Calculated properties

Formula & Case & Method & Remark & Binding energy per atom against free atoms (positive if bound) [eV] \\
\hline
a 2-atom Pt cluster on TiN(111), with a full layer of O in the places of the next N & lowest form found, unreacted with the surface & DFT (PBEsol) & the same calculation in r2SCAN+rVV10 missed its lab check; rests on an intact structure that is metastable against reacting with the surface; the program warned about an electronic state; an idealized termination & 2.89 \\
Ru4 on S-deficient monolayer MoS₂ (freestanding, one S vacancy per 16 top S sites) & lowest-energy isomer identified, without surface reaction & HSE06+D3(BJ)//r2SCAN+rVV10 & the same calculation in r2SCAN+rVV10 missed its lab check; rests on an intact structure that is metastable against reacting with the surface & 3.90 \\
a 5-atom Pt cluster on bare β-Si3N4(0001) & lowest form found, unreacted with the surface & DFT (PBEsol) & the same calculation in r2SCAN+rVV10 missed its lab check; the program warned about an electronic state; the surface is metastable, as it has a lower form & 5.97 \\
a 2-atom Ni cluster on bare MgO(100) & lowest form found, unreacted with the surface & HSE06+D3(BJ)//r2SCAN+rVV10 & the same calculation in r2SCAN+rVV10 missed its lab check & 2.04 \\
a 2-atom Pt cluster on bare tetragonal W2N(001), of the β-Mo2N type & lowest form found, unreacted with the surface & DFT (PBEsol) & the same calculation in r2SCAN+rVV10 missed its lab check; rests on an intact structure that is metastable against reacting with the surface; the program warned about an electronic state; the surface is metastable, as it has a lower form & 6.18 \\
a 5-atom Ni cluster on α-cristobalite SiO2(101) with 4.9 single silanols per nm² & lowest form found, unreacted with the surface & rev-vdW-DF2 & the same calculation in r2SCAN+rVV10 missed its lab check; may include a change of the surface itself; rests on an intact structure that is metastable against reacting with the surface; the program warned about an electronic state; a cluster changed between flat and heaped in this method & 2.72 \\
Sn_2 on clean AlN(10-10) & lowest-energy isomer identified, without surface reaction & DFT (PBEsol) & the same calculation in r2SCAN+rVV10 missed its lab check; the program warned about an electronic state & 3.24 \\
a 2-atom Mo cluster on chlorinated monoclinic HfO2(-111), with 2.3 terminal Cl and 6.9 bridging Cl per nm² & lowest form found, including any reaction with the surface & HSE06+D3(BJ)//r2SCAN+rVV10 & the same calculation in r2SCAN+rVV10 missed its lab check; may include a change of the surface itself; it reacts with the surface, and a lower structure may well be missing & 2.84 \\
Sn_5/Si(100)-p(2×2), clean, asymmetric dimers & lowest-energy isomer identified, without surface reaction & DFT (PBEsol) & the same calculation in r2SCAN+rVV10 missed its lab check; the program warned about an electronic state; the flat form isn't level & 3.94 \\
2-atom platinum cluster on the (110) surface of tantalum & lowest-energy isomer identified, without surface reaction & DFT (PBEsol) & the same calculation in r2SCAN+rVV10 missed its lab check; the program warned about an electronic state & 7.62 \\
Pt_2/θ-TaN(0001)-Ta (clean surface, Ta-terminated) & lowest-energy isomer identified, without surface reaction & DFT (PBEsol) & the same calculation in r2SCAN+rVV10 missed its lab check; the program warned about an electronic state & 7.67 \\
Sn_3 cluster on graphene & lowest-energy isomer identified, without surface reaction & rev-vdW-DF2 & the same calculation in r2SCAN+rVV10 missed its lab check; the program warned about an electronic state & 2.04 \\
monolayer WSe₂ with an adsorbed Sn_4 cluster & lowest-energy isomer identified, without surface reaction & rev-vdW-DF2 & the same calculation in r2SCAN+rVV10 missed its lab check; the program warned about an electronic state; a cluster changed between flat and heaped in this method; the flat form isn't level & 2.50 \\
adsorbed Pt2 cluster on the basal plane of monolayer 1T-HfS₂ & most stable structure found, including reactions with the surface & rev-vdW-DF2 & the same calculation in r2SCAN+rVV10 missed its lab check; it reacts with the surface, and a lower structure may well be missing; the program warned about an electronic state & 4.73 \\
3-atom platinum cluster on the (110) surface of molybdenum & lowest-energy isomer identified, without surface reaction & DFT (PBEsol) & the same calculation in r2SCAN+rVV10 missed its lab check; the program warned about an electronic state & 7.03 \\
2-atom platinum cluster on the (110) surface of tungsten & lowest-energy isomer identified, without surface reaction & DFT (PBEsol) & the same calculation in r2SCAN+rVV10 missed its lab check; the program warned about an electronic state & 7.14 \\
Pt_2 on clean GaAs(110) & most stable structure found, including reactions with the surface & rev-vdW-DF2 & the same calculation in r2SCAN+rVV10 missed its lab check; an atom lies within the surface; it reacts with the surface, and a lower structure may well be missing; the program warned about an electronic state & 5.14 \\
cluster of 6 W atoms on the bare (010) surface of α-MoO₃ & lowest-energy isomer identified, without surface reaction & HSE06+D3(BJ)//r2SCAN+rVV10 & the same calculation in r2SCAN+rVV10 missed its lab check; an atom lies within the surface; rests on an intact structure that is metastable against reacting with the surface; the program warned about an electronic state & 6.58 \\
monolayer MoTe₂ with an adsorbed Mo_4 cluster & lowest-energy isomer identified, without surface reaction & r2SCAN+rVV10 in VASP & this method missed its lab check & 2.71 \\
cluster of 6 Pt atoms on pristine, unpassivated wurtzite ZnO(10-10) & lowest-energy isomer identified, without surface reaction & DFT (PBEsol) & the same calculation in r2SCAN+rVV10 missed its lab check; rests on an intact structure that is metastable against reacting with the surface; the program warned about an electronic state & 4.81 \\